DFT results

With DFT-r2SCAN, we obtain for an Agᵢ center in a-La₄₀O₆₀ (averaged over sites, Fermi level at the valence band maximum, referenced to fcc Ag) (remark: the same calculation in HSE06 failed its lab check; a learned potential made the glass) a defect formation energy (q = +3) of -1.16 eV, a defect formation energy (q = +2) of -0.59 eV, a defect formation energy (q = +1) of -0.30 eV, a defect formation energy (q = 0) of 2.20 eV and a defect formation energy (q = -1) of 4.25 eV.